Computed values

Formula & Symmetry & Case & Theory & Result \\
\hline
Cu2MgSiTe4 (103) surface & I-42m, no. 121 & - & r²SCAN & surface energy γ 0.4 J/m2 \\
Zr2GaC & P6_3/mmc, no. 194 & dilute Au dopant & r²SCAN & heat of solution of gold on the gallium sublattice -0.31 eV; E_sol(Au_Ga) at the solubility limit 0.40 eV; misfit volume of substitutional gold on the gallium sublattice 0.8 Å3 \\
NaMg(SO4)F & C2/c & - & r²SCAN & density ρ 2.95 g/cm^3; energy relative to the most stable decomposition products -13 meV/atom; cohesive energy 4.64 eV per atom \\
La2Ni3 & Cmce, no. 64 & - & a learned potential, on slabs that it relaxed and DFT didn't & average surface energy of the equilibrium crystal shape from slabs relaxed with a machine-learned potential rather than DFT 1.29 J/m2; relative area of the predominant {hkl} family on the equilibrium crystal shape (ECS), from MLIP-optimized slabs without DFT reoptimization 24 %; flatness of the equilibrium crystal shape from slabs relaxed with a machine-learning potential rather than DFT 1.097; Wulff shape elongation (MLIP-relaxed slabs, no DFT relaxation) 1.1; equilibrium morphology sphericity (slabs optimised by ML potential, not by DFT) 0.97 \\
BaMg4Si3 & P4/mmm & (101) surface & GGA-PBEsol & workfunction 2.5 eV \\
Y2AgS & Cmcm, no. 63 & neutral V_Y center, Y-rich & r2SCAN+rVV10 & formation energy E_f 2.3 eV \\
GdBiTe3 & R-3m & - & r2SCAN+rVV10 & atomic volume 35 Å³ per atom \\
Ac3Rh2 (10-11) surface & R-3, no. 148 & slab: large & r²SCAN & ΔE_H* (r2SCAN) -0.73 eV; ΔE_S* (r2SCAN) -3.351 eV; r²SCAN adsorption energy difference ΔE_H* − ΔE_S* 2.62 eV \\
GdRu4Sn4Sb2 & I-42m, no. 121 & - & r²SCAN & bulk modulus 132 GPa \\
Nb3Ga & P4_2/n, no. 86 & - & GGA-PBEsol & ΔH_f -0.2 eV per atom \\
Er2FeCo2 (010) surface & Cmce, no. 64 & - & r²SCAN & workfunction 3.0 eV \\
Rb2Pb4O7 & P-1 & - & r²SCAN & ΔH_f -1.3 eV per atom \\